First-principles data

1. tetragonal Sr2Zn3Ga4Sn in P-4m2: r²SCAN enthalpy of formation -0.4 eV/atom
2. orthorhombic GePH in Cmc21: HSE06 calculated E_g (direct) 2.09 eV, calculated electronic band gap E_g with SOC included 1.93 eV
3. orthorhombic K3MgBr6 in Cmc21: r2SCAN+rVV10 density of states at the Fermi level 0.062 per eV per atom
4. tetragonal ScGeO in P4/nmm: r²SCAN resistivity–mean free path product along the worst axis 452 ×10⁻¹⁶ Ω m²